Simulation summary

| Crystal | System | Theory | Remark | Result |
|---|---|---|---|---|
| 5-atom Fe cluster on the bare, p(2×2)-reconstructed Si(100) surface with buckled dimers | lowest-lying isomer found, unreacted with the support | rev-vdW-DF2 | the same calculation in r2SCAN+rVV10 missed its lab check; an atom lies within the surface; rests on an intact structure that is metastable against reacting with the surface; the flat form isn't level | formation energy per atom with respect to bulk metal 0.76 eV; cluster binding energy per atom with respect to atoms in vacuum (> 0 if bound) 4.27 eV |
| supported Co_2 cluster on bare IrO<sub>2</sub>(110) | lowest-lying isomer found, unreacted with the support | RPBE | the same calculation in r2SCAN+rVV10 missed its lab check; the thin slab distorts | formation energy per atom with respect to bulk metal 1.03 eV; cluster binding energy per atom with respect to atoms in vacuum (> 0 if bound) 3.32 eV |
| 6-atom palladium cluster supported on β-Si<sub>3</sub>N<sub>4</sub>(10-10) bearing 4.5 NH<sub>2</sub> and 4.5 NH per square nanometre | lowest-lying isomer found, unreacted with the support | rev-vdW-DF2 | the same calculation in r2SCAN+rVV10 missed its lab check; an atom lies within the surface | formation energy per atom with respect to bulk metal 1.49 eV; cluster binding energy per atom with respect to atoms in vacuum (> 0 if bound) 2.54 eV; splitting energy into 4-atom + 2-atom adsorbed clusters 1.87 eV; splitting energy into 3-atom + 3-atom adsorbed clusters 2.14 eV |